Te replacing Cl in strontium copper oxychloride (#139) (1 out of 10) was studied in r2SCAN+SOC (remark: doubtful), where its density of states within about 0.4 eV of the Fermi level equals 0.187 states/eV per atom.
Within rVV10, a nanosheet of cadmium iodide (#166) (4-layer slab) is found to have a hole mass (harmonic mean over directions) of 0.669 m_e.
A neutral In-on-Pd antisite in In$_6$Pd (#123) (in the palladium-rich limit, using a cell of 28 atoms) was studied in SevenNet-0 (machine-learned potential), where its defect formation energy equals 1.7 eV.
Within HSE06+D3(BJ), As replacing S (site 3 of 4) in Sn$_5$S$_8$Se$_2$ (#164) (1 out of 24) is found to have a substitution energy of 2.4 eV.
Al$_2$Au$_4$CaSr (#12) was studied in r2SCAN meta-GGA, where its volume equals 22 Å³ per atom.
Within DFT-LDA, Ge substituting for Al (12-fold site) in UFe4Al8 (C2/m) (1 in 16) is found to have a density of states within about 0.4 eV of the Fermi level of 1.044 states/eV per atom, a spin polarisation near the Fermi level of 22.10 %, a net spin moment of the cell of 11.84 μB and a largest spin moment on one atom of 1.257 μB.
Within r2SCAN+SOC, Pb substituting for Mg (site 1 of 2) in Mg2La (P63/mmc) (1 in 24) is found to have a density of states within about 0.4 eV of the Fermi level of 0.958 states/eV per atom.
Within OFR2, ZrTaIr2Si2 (P21/m) is found to have a density of states within about 0.4 eV of the Fermi level of 0.472 states/eV per atom.
The (111) surface of Sc6Al2O (Fm-3m) (20.2 Å film) was studied in r2SCAN meta-GGA, where its surface energy equals 1.4 J/m².
Within AM05, GaNi$_2$Ti$_2$ (#127) is found to have a density of states within about 0.4 eV of the Fermi level of 0.684 states/eV per atom.
A neutral Zn-site vacancy (9-fold site) in Al$_7$Zn$_4$Y$_3$ (#2) (28-atom supercell) was studied in DFT-LDA, where its density of states within about 0.4 eV of the Fermi level equals 0.406 states/eV per atom.
Ni$_3$Fe$_2$Mn (#12) was studied in r2SCAN meta-GGA, where its shortest distance between two atoms equals 2.483 Å.
Within HSE12, PtAgBi2 (P-3m1) is found to have a density of states within about 0.2 eV of the Fermi level of 0.283 states/eV per atom and a mean Fermi velocity of 9.450 10⁵ m/s.
Ga replacing Zn in ZnCdMg$_2$O$_4$ (#115) (1 out of 8) was studied in DFT (PBEsol), where its substitution energy equals -0.8 eV.
Ca$_2$Sr$_2$SiGe (#74) was studied in DFT (PBEsol), where its calculated band gap equals 0.3 eV.
Within SevenNet-0+D3(BJ) (machine-learned potential), CdMgO$_2$ (#59) is found to have a volume of 11 Å³ per atom.
Within r2SCAN meta-GGA, the (100) face of Au$_2$RhSc (#119) (d$_{slab}$ = 6.1 Å) is found to have a density of states within about 0.2 eV of the Fermi level of 0.526 states/eV per atom.
Within r2SCAN meta-GGA, Zn replacing Cu in CuRh$_2$Zr (#123) (1 out of 8) is found to have a substitution energy of -0.9 eV.
Within r2SCAN meta-GGA, the (10-10) surface of MgIn2P2 (P63/mmc) (13.6 Å film) is found to have a density of states within about 0.2 eV of the Fermi level of 0.422 states/eV per atom.
Within DFT (PBEsol), Bi$_2$Sr$_4$Sb (#122) is found to have a density of states within about 0.4 eV of the Fermi level of 0.710 states/eV per atom.
Within MS-B86bl, GaTi$_3$ (#59) is found to have a density of states within about 0.2 eV of the Fermi level of 0.806 states/eV per atom.
Sn$_3$Ir$_2$ (#15) was studied in HSEsol, where its calculated band gap equals 0.0 eV.
The (11-20) face of Ti$_3$VC$_3$N (#160) (d$_{slab}$ = 6.0 Å) was studied in PET-OMAD-S (machine-learned potential), where its surface energy equals 3.5 J/m².
The (101) surface of CaLaCo4As4 (P4/mmm) (7.4 Å film) was studied in DFT (PBEsol), where its work function equals 4.4 eV.
Hf substituting for Sc in ScTaAl4 (F-43m) (1 in 4) was studied in MS1, where its density of states within about 0.4 eV of the Fermi level equals 0.320 states/eV per atom.
Within DFT (PBEsol), a film with its surfaces parallel to the (110) planes of AuPt$_2$Hf (~12 Å thick, outermost Au replaced by Ag) is found to have a mean distance to the nearest neighbour of 2.732 Å, a height between the outermost atoms of 10.05 Å and a distance from a replaced site to the nearest atom of the rest of the film of 2.835 Å.
InAl6Sb7 (R3m) was studied in LDA (VWN), where its calculated widest gap near the Fermi level equals 0.706 eV and its calculated gap between filled and empty levels equals 0.706 eV.
The (100) surface of InAlTe3 (P21/c) (12.4 Å film) was studied in r2SCAN+D4, where its ionization potential equals 5.7 eV.
Within N12, Cd substituting for In in Ag2InSe2S (Cc) (1 in 6) is found to have a density of states within about 0.4 eV of the Fermi level of 0.595 states/eV per atom.
Within r2SCAN meta-GGA, a neutral Co-on-Nb antisite in Nb3Co (Pm-3n) (32-atom cell) is found to have a density of states within about 0.4 eV of the Fermi level of 0.988 states/eV per atom.
Au replacing Ag in SnHgAg$_2$Se$_2$Te$_2$ (#5) (1 out of 8) was studied in r2SCAN meta-GGA, where its substitution energy equals 0.4 eV.
lanthanum oxide (#167) was studied in DFT (PBEsol), where its energy of formation equals -3.4 eV per atom. In experiments on La2O3 (A-type hexagonal, P-3m1), the formation enthalpy is -1790 kJ/mol (298 K).